First-principles data

## tetragonal Ag<sub>2</sub>Cu<sub>3</sub>(100) (No. 129), slab thickness = 11.5 Å
HSE results
work function: 4.13 eV

## tetragonal AgCuGa<sub>4</sub>(101) (No. 123), slab thickness = 13.7 Å
r²SCAN+rVV10 results
density of states within about 0.2 eV of the Fermi level: 0.333 states/eV per atom

## tetragonal FeIr<sub>2</sub>W(100) (No. 139), slab thickness = 3.8 Å
LDA+SOC results
density of states within about 0.2 eV of the Fermi level: 1.332 states/eV per atom
largest spin moment on one atom: 2.200 μB
largest orbital moment on one atom, in size: 0.103 μB

## rhombohedral CoFe<sub>2</sub>Ni(11-20) (No. 160), slab thickness = 6.2 Å
r²SCAN+rVV10 results
largest spin moment on one atom: 3.207 μB

## orthorhombic CaHf<sub>2</sub>N<sub>4</sub>Zn (No. 63), substitutional lutetium impurity at the calcium site (Lu<sub>Ca</sub>), site fraction 1/4
r²SCAN results
substitution energy: -0.40 eV

## tetragonal Ca<sub>6</sub>Se<sub>8</sub>Y (No. 139), substitutional cadmium impurity at the calcium site (Cd<sub>Ca</sub>), site fraction 1/12
r²SCAN results
substitution energy: 3.53 eV

## CuRhSiS4 (Imma), Ir substituting for Rh, 1 in 4
r²SCAN results
lattice constant a: 6.841 Å
lattice constant b: 7.007 Å
lattice constant c: 9.652 Å
mean distance from the doped site to its 6 nearest neighbours: 2.357 Å
change in volume per atom: 0.203 %

## hexagonal ClSbSe (No. 186)
GW (G0W0@HSE06) results
calculated smallest direct gap: 1.892 eV

## orthorhombic ordered PbS<sub>0.25</sub>Se<sub>0.75</sub> (No. 65), substitutional tellurium impurity at the selenium site (Te<sub>Se</sub>) (site 1 of 2), site fraction 1/12
GGA-PBEsol results
substitution energy: 0.55 eV

## TaNi7As2 (I4/mmm)
GGA-PBEsol results
volume: 12.6 Å³/atom

## AgCu2PSe4 (I-42m), (100) surface, 8.6 Å film
GGA-PBEsol results
calculated band gap: 0.83 eV

## hexagonal CaCu<sub>2</sub>Si (No. 194), substitutional silver impurity at the copper site (Ag<sub>Cu</sub>), site fraction 1/16
optB88-vdW results
remark: doubtful
density of states within about 0.4 eV of the Fermi level: 0.347 states/eV per atom